* CoMnIO₆ (space group P3̄1c, no. 163): r2SCAN+U mean net atomic charge of Co from Bader analysis 1.54 e, mean net atomic charge of Mn from Bader analysis 1.65 e, mean net atomic charge of I from Bader analysis 3.58 e, mean net atomic charge of O from Bader analysis -1.13 e
* C₃H₇N₂O₄PS (space group P2₁/c, no. 14): r2SCAN+rVV10 mean net atomic charge of C from Bader analysis 0.42 e, mean net atomic charge of H from Bader analysis 0.46 e, mean net atomic charge of P from Bader analysis 3.87 e, mean net atomic charge of O from Bader analysis -1.52 e, mean net atomic charge of N from Bader analysis -1.34 e, mean net atomic charge of S from Bader analysis 0.36 e
* lanthanum bismuth aluminum oxide (LaBiAl₂O₆) (space group Imm2, no. 44): HSE06 calculated bandgap energy 4.70 eV
* La12In3Al (space group P4/mmm): r2SCAN ρλ along the worst axis 17.7 ×10⁻¹⁶ Ω m², degree of transport spin polarisation -3 %
* intermetallic Ca₂Ir₂In₃ (space group C2/m, no. 12): r2SCAN average Bader volume of Ca 14.2 Å³, average Bader volume of Ir 28.8 Å³, average Bader volume of In 23.3 Å³
* Na5PuO5 (space group C2/m): r2SCAN energy separation to the next valence band of the same spin 0.00 eV
* strontium vanadium oxide (Sr₂V₂O₇) (space group Cmc2₁, no. 36): r2SCAN electron effective mass mn* (density of states) 7.0 m0, effective density of states for electrons at T = 300 K 4.6e+20 per cm³, E_CB2 − E_CB1 0.00 eV, effective mass of holes 2.8 m0, hole density-of-states effective mass 8.1 m0, 300 K effective density of valence-band states NV 5.8e+20 per cm³
* C₁₆H₈N₂ (space group P1̄, no. 2): r2SCAN+rVV10 electron band mass 3.00 m0